one HF molecule on free-standing monolayer h-BN with a 13-atom hole (the three rings about one B) whose 9 rim atoms each carry one H by RPBE-D3(0) on r2SCAN+rVV10 geometries (remark: r2SCAN+rVV10 missed its lab check on the few such cases measured; partly strain, at r2SCAN+rVV10's lattice constant) -> translocation barrier measured from the physisorption minimum 0.084 eV